Computed values

crystal, system, theory, remark, "E_B(Al 2p3/2) (adsorbate-free surface E_vac = 0, calibrated to one experimental line) [eV]"
bare α-Al2O3(0001), "surface Al atom (bonded to 3 O, and to F of the adsorbate; 0.6 Å above the adsorbate-free surface's top heavy atom) beside intact adsorbed WF6, coverage 0.73 per nm²", PBEsol ΔSCF on r2SCAN+rVV10 geometries, "its lab check passed, but had no case like this; partly dissociated, with a bond stretched by over 18%; its calibration, in a metal, may not carry over; at best metastable, as a reacted form is lower; a bond of the surface opens", 79.28